{"formula": "Cl7 Cs1 Sn2 Tl2", "sg": "Imm2, orthorhombic", "xc": "r²SCAN+rVV10", "occupied Sn 5s band centre relative to the VBM [eV]": -5.16, "per-atom electron population of the occupied Sn(5p) states": 1.5, "per-atom electron population of the occupied Cl(3p) states": 5.5, "occupied Cl 3p band centre relative to the VBM [eV]": -2.95}